Crystal  Space group  Case  Method  Remark  Substitution energy [eV]
α-PbO2-type SnO2  -  As_O defect, 1 in 16  MACE-MPA-0+D3(BJ) (machine-learned potential)  -  6.54
Ga7P4As3  Imm2  Al_Ga defect (next to 3 As and 1 P), 1 in 14  TM  doubtful: it includes the strain energy of another functional's geometry  -0.21
Zn2Si2PAs3  C2  Ge_P defect, 1 in 4  r²SCAN  -  1.66
TiHf4NbC6  P3m1  vanadium substitutional on hafnium (site 1 of 4), 1 in 16  HSE06  -  1.75
K3TaSeTe3  R3m  Bi substituting for Te, 1 in 12  r²SCAN  -  2.43
Hf4TiS10  P-3m1  Nb_Ti defect, 1 in 4  HSE06+D3(BJ)  doubtful: it includes the strain energy of another functional's geometry  1.31
MoAlB4  Immm  S_B defect, 1 in 16  LDA  doubtful: it includes the strain energy of another functional's geometry  3.47
Y2BiTe  R-3m  Se_Te defect, 1 in 7  LDA  doubtful: it includes the strain energy of another functional's geometry  -0.71